Calculated properties

## hexagonal YGa<sub>2</sub>(10-11)/hexagonal K<sub>3</sub>Bi(10-10) interface
r2SCAN+rVV10 with HSE06 band edges results
remark: this method failed a lab check: a barrier's change between two metals on one substrate
Φ<sub>Bn</sub>: -0.127 eV

## LiYF<sub>4</sub>(112) with a Sn(100) overlayer
r2SCAN+rVV10 with HSE06 band edges results
Φ<sub>Bn</sub>: 4.04 eV